formula; symmetry; case; method; result; experiment
HfScRu; Pmmm; 1 + 1 superlattice; vdW-DF-cx; mean density of states in a window of roughly ±0.4 eV centred on EF 0.820 states/eV per atom; -
orthorhombic InS; #58; -; r²SCAN; ΔEf -0.7 eV atom⁻¹; formation enthalpy = -0.7157 eV/atom (298.15 K)
Nb4Mn3Fe; Pmmm; -; SCAN+rVV10; total magnetic moment per atom 0.1 μ_B/atom; -
TiCrAu10; Pmma; 2 + 2 superlattice; r²SCAN; "mean density of states in a window of roughly ±0.4 eV centred on EF 0.535 states/eV per atom; spin polarization near the Fermi level 21.97 %; largest atomic spin magnetic moment 3.946 μ_B"; -